Simulation summary

HSE06 predicts that La7Gd9Si8O40 (P1) has a calculated electronic band gap of 6.33 eV.